DFT results

- TlCr3S5 (space group C2/m): r2SCAN bulk modulus B 58 GPa